Within r2SCAN with HSE06 band edges, SiO2 with a HfZr metal gate (remark: a learned potential made the glass; doubtful) is found to have an EF − Ev at the interface of 5.71 eV.
amorphous Be0.8Zr0.2O1.2 on GaN was studied in r2SCAN with hybrid band edges (remark: a learned potential made the glass), where its VBM of GaN relative to Be0.8Zr0.2O1.2 equals 1.52 eV.
Within r2SCAN with hybrid band edges, AlLaO3/4H-SiC (remark: a learned potential made the glass) is found to have a VBM of 4H-SiC relative to AlLaO3 of 2.22 eV.
Within r2SCAN with hybrid band edges, SiN0.52O1.22/GaN (remark: a learned potential made the glass) is found to have a VBM of GaN relative to SiN0.52O1.22 of 0.194 eV.
Within r2SCAN+rVV10 with HSE06 band edges, C2/m Ni3Sn4(001) on Pbca PdSe2(001) (remark: this method failed a lab check: a barrier's change between two metals on one substrate) is found to have an EF − Ev at the interface of 0.332 eV.
ZrO2 with a Ga3Al metal gate was studied in r2SCAN with HSE06 band edges (remark: a learned potential made the glass; doubtful), where its EF − Ev at the interface equals 4.12 eV.
amorphous Hf0.7Sc0.3O1.35N0.34 on GaN was studied in r2SCAN with hybrid band edges (remark: a learned potential made the glass), where its VBM of GaN relative to Hf0.7Sc0.3O1.35N0.34 equals 0.195 eV.
the In(001)/single-layer PbI2 junction was studied in r2SCAN+rVV10 with HSE06 band edges (remark: this method failed a lab check: a barrier's change between two contacts, against spectra), where its EF − Ev at the interface equals 2.82 eV.
Within r2SCAN+rVV10 with HSE06 band edges, P63/mmc Re(0001) on P4/nmm Bi2OS2(001) (remark: this method failed a lab check: a barrier's change between two metals on one substrate) is found to have an EF − Ev at the interface of 1.78 eV.
SiO2 with an IrLa metal gate was studied in r2SCAN with HSE06 band edges (remark: a learned potential made the glass; doubtful), where its EF − Ev at the interface equals 6.13 eV.
Within r2SCAN with HSE06 band edges, HfO2 with a SbTi metal gate (remark: a learned potential made the glass; doubtful) is found to have an EF − Ev at the interface of 3.98 eV.
La0.9Si0.1O1.55/GaN was studied in r2SCAN with hybrid band edges (remark: a learned potential made the glass), where its VBM of GaN relative to La0.9Si0.1O1.55 equals 0.214 eV.
Within r2SCAN with HSE06 band edges, HfSiO4 with a Ru3Lu metal gate (remark: a learned potential made the glass; doubtful) is found to have an EF − Ev at the interface of 4.94 eV.
Al2O3 with a Re3Hf metal gate was studied in r2SCAN with HSE06 band edges (remark: a learned potential made the glass; doubtful), where its EF − Ev at the interface equals 4.42 eV.
Within r2SCAN+rVV10 with HSE06 band edges, the In(101)/single-layer BiOCl junction (remark: this method failed a lab check: a barrier's change between two contacts, against spectra) is found to have an EF − Ev at the interface of 3.85 eV.
HfSiO4 with a LaPt metal gate was studied in r2SCAN with HSE06 band edges (remark: a learned potential made the glass; doubtful), where its EF − Ev at the interface equals 4.91 eV.